DFT results

## InGaMgO4 [R3m, no. 160]
GGA-PBEsol results
unit-cell parameter a: 3.344 Å
c: 25.30 Å
density: 5.549 g cm⁻³
average nearest-neighbor distance: 1.987 Å
shortest interatomic distance: 1.928 Å